Simulation summary

When AgSr₂Br₅ in C2/c is calculated with DFT-r2SCAN, the average nearest-neighbor distance at the 8-coordinate Sr site is 3.220 Å.